First-principles data

With PBEsol on HSE06 geometries, we obtain for Ga_Mg–Sc_Mg in B1 magnesium oxide (charge -1, spin 1/2, about C2v symmetry, nucleus: Mg with 6 O at 2.09 to 2.16 Å, 2.88 Å from the atom with the most spin, mean of 4 alike) (remark: not a gapped ground state in this method) an e²qQ/h for ²⁵Mg of 2.30 MHz and a spin density integrated over the atom's Voronoi cell of 0.018 electrons.